First-principles data

Within r2SCAN+rVV10, Y–Ce co-doped polar o-phase ZrO2 (Pca2_1) with Y on 12.5% and Ce on 6.25% of cation sites, compensated by vacancies on 3.12% of O sites (cell and ions relaxed to zero stress, single Zr26Y4Ce2O62 SQS cell, single-domain state, 1 along the long axis, 3 along P measured from the fluorite phase) (remark: the polar phase is strongly distorted) is found to have a clamped-ion contribution to the piezoelectric constant e33 of 0.41 C/m2, an internal-strain contribution to the piezoelectric constant e33 of -0.78 C/m2 and a clamped-ion elastic stiffness C33 of 415 GPa.

An O atom (bonded to 2 In and 1 Zn; 3.16 Å from the defect) at an O vacancy (charge +2; the missing O was bonded to 1 In and 2 Ga; nearest metals Ga at 1.9 Å, Ga at 2.2 Å, In at 2.7 Å, Ga at 3.2 Å and Zn at 3.5 Å) in low-density non-crystalline InGaZnO4 (mass density 5.24 g/cm³) was studied in r²SCAN (remark: such values missed their lab check; a learned potential made the glass), where its ¹⁷O quadrupole coupling C_Q (eQV_zz/h) equals 5.66 MHz and its quadrupolar asymmetry parameter ηQ equals 0.47.

The reaction O-H* + O-HfCl3* → (O)2HfCl2* + HCl (later ligand exchange; following O-H* + HfCl4 → O-HfCl3* + HCl; the grafted Hf is bonded to two O and one OH of the surface) on monoclinic ZrO2(001) ALD starting surface with 7.5 bridging hydroxyls (OH) per nm² (lateral cell area of 1.07 nm²) was studied in transition-state theory on ωB97M-V//r2SCAN+rVV10 (remark: r2SCAN+rVV10 missed its lab check on barriers; a lower path may exist; the products lie above the transition state; the saddle may be that of another motion), where its log10 k (k in s⁻¹) at 100 °C equals -13.9, its log10 k (k in s⁻¹) at 200 °C equals -8.0, its log10 k (k in s⁻¹) at 300 °C equals -4.3 and its log10 k (k in s⁻¹) at 400 °C equals -1.6.

Within PBEsol (partly with r2SCAN force constants) + T-matrix and Boltzmann transport, a vanadium atom occupying a silicon lattice site in zinc-blende Ge0.5Si0.5 (ordered structure, charge state -1, 2 unpaired electrons, free-carrier scattering neglected, defect concentration 1 × 10²⁰ cm⁻³) (remark: the same calculation in r2SCAN missed its lab check on dopants that give free carriers; leaves out scattering by the defect's spin or reorientation; from a small supercell, whose images affect the defect strongly; the real, disordered material conducts heat much less well) is found to have a reduction in lattice thermal conductivity at room temperature of 60 % and an extra thermal resistivity at room temperature of 14 m K/kW.